crystal	symmetry	case	method	remark	calculated widest band gap in the vicinity of the Fermi level [eV]
CrBO4	No. 82	neutral V(Cr) defect, 30-atom supercell	HSE06	doubtful	1.306